r2SCAN+rVV10 run on clean (0001) facet of Ru, AlCl3 adsorbed on a full inhibitor layer of (dimethylamino)trimethylsilane (bound by SiMe3(NMe2) → SiC5H14N* + ½ H2; 1.9 per nm²), 1.57 nm² cell (remark: the inhibitors move aside, over an unknown barrier) finished: shortest distance from the molecule's Al to an inhibitor's N = 1.99 Å, height of the precursor's Al above the undisturbed layer's top heavy atom = 1.3 Å, net Bader charge of the adsorbed molecule = -0.03 e